Calculated properties

Task: estimate the harmonic transition-state theory on optB88-vdW//rev-vdW-DF2 result for the step NH* + O* → OH* + N* on the (111) facet of Ir (remark: the same calculation in rev-vdW-DF2 missed its lab check on barriers).
Answer: log10 of the forward rate constant in s⁻¹ (200 °C, per site at unit coverages) -2.4, log10 of the forward rate constant in s⁻¹ (300 °C, per site at unit coverages) 0.3, log10 of the forward rate constant in s⁻¹ (400 °C, per site at unit coverages) 2.3 and log10 of the backward rate constant in s⁻¹ (300 °C, per site at unit coverages) 4.1

Task: estimate the transition-state theory on HSE06-D3(BJ)//r²SCAN+rVV10 result for the reaction H* + H* → H2(g) (recombinative desorption) at the two atoms of one dimer (Si-H and Si-H) on otherwise clean Si(001)-2×1, strained by +3.0% in its plane (2.51 nm² cell) (remark: r2SCAN+rVV10 missed its lab check on barriers).
Answer: log10 of the rate constant of crossing the barrier in s⁻¹ (400 °C) -4.4, log10 of the rate constant of crossing the barrier in s⁻¹ (600 °C) -0.3, log10 of the rate constant of crossing the barrier in s⁻¹ (800 °C) 2.3 and log10 of the rate constant of crossing the barrier in s⁻¹ (1000 °C) 4.1

Q: What does vdW-DF2 give for VCl4 on clean Cu(111) (coverage 1.14 per nm², intact) (remark: the same calculation in r2SCAN+rVV10 missed its lab check)?
A: The adsorption energy (negative if bound) is -0.66 eV.

Q: What does PBE0-D3(BJ) give for gaseous [LiF]2?
A: The Li-F distance (centre to ligand) is 1.725 Å, the intrinsic atomic orbital charge on the central Li is 0.91 e, the Bader charge on the central Li is 0.92 e and the distance between the two central atoms is 2.214 Å.

Q: What does DFT (r2SCAN) give for brittle cleavage parallel to the (110) crystallographic plane of InP in No. 216 (cut between atomic planes 2.09 Å apart, with In and P outermost on both sides)?
A: The density of broken bonds is 8.1 per nm² and the longitudinal elastic stiffness along the plane's normal is 121 GPa.

Q: What does r²SCAN+rVV10//rev-vdW-DF2 give for the C2H2 adsorbate on Mo(110) (remark: the same calculation in rev-vdW-DF2 missed its lab check on binding energies)?
A: The harmonic free energy of adsorption at 10 Pa (200 °C) is -3.22 eV, the harmonic free energy of adsorption at 10 Pa (300 °C) is -2.96 eV and the harmonic free energy of adsorption at 10 Pa (400 °C) is -2.70 eV.

Q: What does DFT (r2SCAN) give for silicon in place of an tungsten atom in amorphous W2N (mean over sites) (remark: not checked against measurements; a learned potential made the glass; some hops end in hardly any well; sites were chosen for an easy hop of the host's atom)?
A: The barrier to hop into a neighbouring W vacancy is 1.26 eV.

Task: estimate the r²SCAN+rVV10 result for the clean Ru(0001) surface after uptake of 7.9 N atoms/nm² (0.76 nm² cell) (remark: from a provisional projection).
Answer: mean N-Ru ICOHP (added N bonded to 3 Ru, in an hcp hollow) -4.98 eV and mean N-Ru bond order ICOBI (added N bonded to 3 Ru, in an hcp hollow) 0.75

Q: What does DFT (r2SCAN) give for the anti-phase boundary on the (110) plane in InAs in No. 216 (after sliding sideways from the ideal structure, under 3% compressive strain along the plane's normal, counting the work against that constant stress, repeated every 30 Å) (remark: not checked against measurements; a shift away from the gap comes only from the repetition; the bands overlap)?
A: The calculated band gap narrowing is 0.105 eV, the valence band edge relative to the perfect crystal's is 0.231 eV and the conduction band edge relative to the perfect crystal's is 0.127 eV.

Q: What does r²SCAN+rVV10 give for the band of the antisymmetric C-H stretch of CH3 bonded to Si (4 modes per cell) at the reacting site after the step N-H* + SiMe3(NMe2) → N-SiMe2(NMe2)* + CH4 on β-Si3N4(0001) with 6.0 NH2 and 6.0 NH per nm² (1.5 nm² cell) (remark: not checked against measurements; the product may have lower forms)?
A: The infrared intensity (per cell, field normal to the surface) is 20 km/mol.

Q: What does hybrid DFT (HSE06) give for a pair made of Al replacing Ga and interstitial N in GaN (charge +2, spin 1/2, about C1 symmetry, nucleus: N with 1 N at 1.18 Å and 2 Ga at 2.06 to 2.12 Å, 1.18 Å from the atom with the most spin)?
A: The net p spin on the atom (in its PAW sphere) is 0.169 electrons.

Task: estimate the DFT (LDA) result for anatase TiO2 co-doped with 1 Sr and 2 Ta on Ti sites per 8 formula units (lowest arrangement found, stress-free, space group P1, the ideal anatase cell's axes a ≤ b) (remark: the same calculation in r2SCAN+rVV10 missed its lab check; the cell is polar, so this may be a frozen ferroelectric's response).
Answer: soft-mode frequency along a 235 cm-1, soft-mode frequency along b 117 cm-1, soft-mode frequency along c 256 cm-1, soft-mode share of the ionic permittivity along a 0.13, soft-mode share of the ionic permittivity along b 0.24 and soft-mode share of the ionic permittivity along c 0.14

Task: estimate the r²SCAN+rVV10 result for tungsten-doped monoclinic HfO2, S.G. P21/c, cation-site fractions 6.25% W and 3.12% compensating vacancies (stress-free, one quasi-random Hf29W2O64 cell).
Answer: effective coordination number of W 5.4, mean bond length of W 1.931 Å, effective coordination number of Hf 6.7, mean bond length of Hf 2.123 Å, effective coordination number of O 3.3 and mean bond length of O 2.107 Å

Task: estimate the ωB97M-V/SMD//B3LYP-D4 with 12 explicit outer waters result for the aqueous equilibrium [In(NH3)3(H2O)3]³⁺ + NH3 ⇌ [In(NH3)4(H2O)2]³⁺ + H2O (remark: this method missed its lab check; the method's mean absolute error on like measurements is 1.8 log units).
Answer: log10 of the binding constant at 25 °C 5.4 and standard Gibbs energy of reaction at 25 °C -30.9 kJ/mol

Task: estimate the r²SCAN+rVV10//rev-vdW-DF2 result for an adlayer of atomic O on Ni-terminated δ-Ni2Si(100) (axes b < a < c) (1.05 nm² cell) (remark: not checked against measurements; the surface itself rearranges; may be too high, as it was run without spin).
Answer: mean formation energy per adsorbate (7.6 per nm², against O2(g)) -2.64 eV and mean formation energy per adsorbate (9.6 per nm², against O2(g)) -2.59 eV

Q: What does RPBE//rev-vdW-DF2 give for C2H5(a) → CH3(a) + CH2(a) at the Si-terminated Mo3Si(110) surface?
A: The activation barrier from the adsorbed reactant is 2.18 eV.